Simulation summary

- α-Al2O3 in R-3c, C on Al's site next to La on Al's site, charge 0, spin 1/2, about C1 symmetry, nucleus: Al with 6 O at 1.83 to 1.98 Å, 2.67 Å from the atom with the most spin: DD-PBE0 on HSE06 geometries (remark: the isotropic part lacks core polarization) isotropic ²⁷Al hyperfine coupling a 26.1 MHz, axial ²⁷Al hyperfine coupling b (A∥ = a + 2b) 2.18 MHz